MgCd2STe2 in Imm2
functional: PET-OMat-S (machine-learned potential)
Voigt–Reuss–Hill shear modulus: 14.76 GPa
modulus of elasticity (Hill average): 39.41 GPa
Poisson's ratio ν_H in the Hill approximation: 0.335
polycrystalline longitudinal sound velocity: 3.562 km s⁻¹
aggregate shear-wave velocity V_S: 1.775 km s⁻¹
Debye temperature (elastic): 187.4 K